DFT results

Within DFT-PBEsol, La₂CoCuSi₄ [No. 38] is found to have a DOS within ~0.2 eV of EF of 0.440 states/eV per atom. Within DFT (r2SCAN), VMnPt₄Al₂ [No. 99] (shear strain of +1.5% between the [100] and [001] directions) is found to have a total magnetic moment per atom of 0.0 μB/atom. Within DFT (LDA), TaNi₇ [No. 225] (remark: doubtful) is found to have a total magnetic moment per atom of 0.0 μB/atom. SrLaAlO₄ (lanthanum strontium aluminate) [No. 107] was studied in hybrid DFT (HSE06) (remark: doubtful: it includes the strain energy of another functional's geometry), where its ΔHf equals -3.3 eV per atom. Ni2In-type MnFeGe was studied in DFT (LDA) (remark: doubtful: it includes the strain energy of another functional's geometry), where its ΔHf equals 0.1 eV per atom. Within DFT (r2SCAN), Mn₂Au₄Ni₃ [No. 12] is found to have a mass density of 13.64 g/cc, an average nearest-neighbor distance of 2.638 Å, a unit cell dimension a of 8.562 Å, a lattice parameter b of 3.945 Å, a lattice parameter c of 8.108 Å and a ∠(a, c) of the conventional cell of 107.4 deg. U₂NiAgSn₂ [No. 187] was studied in PET-OMat-S (machine-learned potential), where its Voigt–Reuss–Hill shear modulus equals 43.14 GPa, its Hill-averaged Young's modulus equals 112.1 GPa, its c11 equals 151.5 GPa, its c12 equals 90.56 GPa, its c13 equals 61.00 GPa and its c33 equals 122.2 GPa. Cr₃Co [No. 223] was studied in optB88-vdW, where its DOS within ~0.2 eV of EF equals 1.379 states/eV per atom, its degree of spin polarisation around EF equals -13.48 % and its largest on-site spin moment equals 0.678 Bohr magnetons. RuNi3Al4 [P4/mmm] was studied in rVV10, where its lowest zone-center optical phonon frequency (negative if imaginary) equals 152.2 cm⁻¹. Within DFT-PBEsol, GaBN₂ [No. 115] (under uniaxial strain of -1% in the [110] direction) is found to have a computed energy band gap of 2.9 eV. Within DFT-PBEsol, CaBrCl (calcium bromide chloride) [No. 65] (remark: without LO-TO splitting) is found to have a highest-frequency Γ mode without LO–TO splitting of 231 cm⁻¹. NbTi₂O₆ [No. 162] was studied in DFT-PBEsol, where its DOS within ~0.2 eV of EF equals 0.675 states/eV per atom, its degree of spin polarisation around EF equals 18.04 % and its largest on-site spin moment equals 0.119 Bohr magnetons. Within DFT (r2SCAN), CdZn₃O₄ [No. 166] ((0001) in-plane biaxial strain of -1%) is found to have a perpendicular strain ε⊥ along the (0001) normal of 0.806 %. Within SOGGA, ReO3-type titanous fluoride is found to have a DOS within ~0.2 eV of EF of 0.536 states/eV per atom, an average Fermi velocity of 2.670 10⁵ m/s, a degree of spin polarisation around EF of 99.13 %, a Voigt–Reuss–Hill shear modulus of 47.13 GPa, a Hill-averaged Young's modulus of 124.0 GPa and a c11 of 284.7 GPa. Fe₂Co₇Pd₃ [No. 8] was studied in SevenNet-0 (machine-learned potential) (remark: doubtful: it relaxed to a cell whose proportions differ from the given one's by over 8%), where its ΔHf equals 0.0 eV per atom. Within DFT (r2SCAN), GaAlP₂ [No. 160] (constrained to the GaAlAs₂ lattice) is found to have a directionally averaged hole effective mass (harmonic mean) of 0.250 mₑ.